First-principles data

| Formula | System | Theory | Remark | Frequency below which phonons contribute 50% of κ$_{L}$ [THz] | Phonon MFP at 50% thermal conductivity accumulation [nm] |
|---|---|---|---|---|---|
| 4H-carborundum | Ti at an interstitial site, 4H polytype, charge +2, 2 unpaired electrons, no free-carrier scattering, 1e20 defects/cm³, 300 K, RTA | r2SCAN + T-matrix and Boltzmann transport | this method missed its lab check on dopants that give free carriers; the defect's scattering is probably a little low; leaves out scattering by the defect's spin or reorientation | 2.7 | 1300 |